When a-Nb0.54La0.46O2.04 is calculated with r²SCAN (remark: a learned potential made the glass), the static relative permittivity is 22.5. We ran r²SCAN on a-Zn0.54In0.35W0.11O1.4 (remark: a learned potential made the glass) and found that its static relative permittivity is 15.3. We ran r²SCAN on a-Al0.67Zr0.27Nb0.06O1.7 (remark: a learned potential made the glass) and found that its static relative permittivity is 13.6. When amorphous lanthanum hafnium oxynitride (Hf/(La+Hf) = 0.15, N/(N+O) = 0.09) is calculated with r²SCAN (remark: a learned potential made the glass), the static relative permittivity is 26.5.